Computed values

Compound  Symmetry  Case  Theory  DOS near E_F (about ±0.4 eV) [states/eV per atom]
cubic Hf2Ru6C  Fm-3m, #225  neutral V_{Hf}, simulation box of 36 atoms  HSE06 hybrid DFT  0.694
L12 NbIr3  -  Ta_{Ir}, on 1 of 24 sublattice sites  BEEF-vdW  0.486